DFT results

## Mn-Fe-Ga compound MnFe₂Ga₃ in Cmmm, (131) face
r2SCAN meta-GGA results
remark: on (131), C next to Fe, O to Ga and Mn
energy of CO2's fragments side by side in r2SCAN: -0.66 eV

## TaGa in Cmcm, (010) surface
r2SCAN meta-GGA results
remark: on (010), C next to Ga, O to Ga and Ta
energy of CO2's fragments side by side in r2SCAN: -0.57 eV